DFT results

A sheet of YTe3 [Cmcm] (1 layer) was studied in vdW-DF-cx (remark: doubtful), where its electronic DOS in a window of about ±0.2 eV centered on the Fermi energy equals 0.247 states/eV per atom.
Within LDA, AlB2-type HfB₂ (112̄0) (d_slab = 9.4 Å) is found to have an electronic DOS in a window of about ±0.2 eV centered on the Fermi energy of 0.483 states/eV per atom.